Simulation summary

orthorhombic InVO4, Sc dopant on a vanadium site, sublattice concentration 1/6 | r²SCAN+rVV10 | net spin magnetization integrated over the cell 2 μB | largest atomic spin magnetic moment 0.824 μB
V4Co5(110) surface (space group I4/mmm, No. 139), slab thickness = 10.7 Å | GAM | vacuum work function 4.40 eV
Li2TlI3 (space group P-4m2, No. 115) | HSE06 | computed bandgap 3.75 eV
ZrNbRh6 (space group P63/mmc, No. 194) | r²SCAN | mean density of states in a window of roughly ±0.4 eV centred on EF 0.781 states/eV per atom
Rb2AgCrCl6 (space group Fm-3m), neutral Ag-on-Cr antisite, 40-atom cell | HSE06 | largest atomic spin magnetic moment 2.900 μB
BaSrAl4 (space group F-43m), La substituting for Sr, 1 in 4 | r²SCAN | substitution energy -0.79 eV
In2Ga2PSb3 (space group R-3m, No. 166) | HSE06 | computed bandgap 0.00 eV
AuZnGe (space group F-43m), (110) surface, 8.6 Å film | optPBE-vdW (remark: doubtful) | mean density of states in a window of roughly ±0.2 eV centred on EF 0.429 states/eV per atom
SiCl2 (space group Pnma, No. 62), Bi dopant on a Si site, sublattice concentration 1/8 | rMGGAC (remark: doubtful) | net spin magnetization integrated over the cell 0.003 μB | largest atomic spin magnetic moment 0.003 μB
V2Ru3Ge2 (space group R3m, No. 160) | PBEsol (remark: without LO-TO splitting) | maximum zone-center phonon frequency (no LO-TO splitting) 278 cm-1
YHf2Rh3 (space group P4/mmm, No. 123) | r²SCAN+SOC | mean density of states in a window of roughly ±0.2 eV centred on EF 0.738 states/eV per atom
CrAu12Ag3 (space group P4/mmm, No. 123), Cd dopant on an Ag site (site 2 of 2), sublattice concentration 1/6 | r²SCAN | mean density of states in a window of roughly ±0.4 eV centred on EF 0.315 states/eV per atom | spin polarisation near the Fermi level 4.30 % | net spin magnetization integrated over the cell 8.871 μB | largest atomic spin magnetic moment 3.993 μB
Ba8La (space group I4/mmm) | r²SCAN+SOC | mean density of states in a window of roughly ±0.2 eV centred on EF 1.674 states/eV per atom
Y2ScInN4 (space group C2/m, No. 12), Mg dopant on an In site, sublattice concentration 1/4 | PET-MAD-S 1.6+D3(BJ) (machine-learned potential) | substitution energy -1.30 eV
In2Ga2Al3N7 (space group Cm), B substituting for Al (site 3 of 3), 1 in 6 | r²SCAN | substitution energy 2.89 eV
NbTe2 (space group P63/mmc, No. 194), free-standing 2D crystal, 2 ML | r²SCAN+D3(BJ) | energy of cleavage 0.51 J m-2